DFT results

PBEsol gives Pt at the Rh position (Pt(Rh)) in Hf-Rh-Zn compound HfRh2Zn in Fm-3m, no. 225 (1-in-16 replacement) an average DOS within approximately ±0.4 eV of the Fermi level of 0.358 states/eV per atom.

LAK predicts that a neutral Pd vacancy (V(Pd)) (site 3 of 5) in W-Pd-In compound WPd12In3 in P4/mmm, no. 123 (simulation box of 32 atoms) has an average DOS within approximately ±0.4 eV of the Fermi level of 0.409 states/eV per atom.

HISS gives the La-Ru-Ga compound La5Ru2Ga in Fmmm, no. 69 an average DOS within approximately ±0.4 eV of the Fermi level of 0.725 states/eV per atom.

r2SCAN+SOC predicts that Ni at the Ru position (Ni(Ru)) (site 3 of 7) in Ru-Ir compound Ru7Ir5 in P3m1, no. 156 (x_Ni = 14.3%) has an average DOS within approximately ±0.4 eV of the Fermi level of 0.946 states/eV per atom.

r2SCAN+D3(BJ) predicts that Mo3ReS6Te2 in Pmm2 has an average DOS within approximately ±0.4 eV of the Fermi level of 0.245 states/eV per atom.

PBEsol gives lanthanum vanadium nickel phosphide (LaVNiP2) in I-4m2, no. 119 an average DOS within approximately ±0.4 eV of the Fermi level of 0.779 states/eV per atom, a spin polarization ratio near the Fermi energy of 5.72 % and a largest single-site spin moment (m_max) of 0.871 μB.

r2SCAN predicts that Mn substituting for Cr in WCr4Al in F-43m (1 in 16) has an average DOS within approximately ±0.4 eV of the Fermi level of 0.669 states/eV per atom.

PBEsol predicts that a neutral N vacancy (V(N)) in tantalum tungsten nitride (TaWN) in P3m1, no. 156 (simulation box of 27 atoms) has an average DOS within approximately ±0.4 eV of the Fermi level of 0.512 states/eV per atom.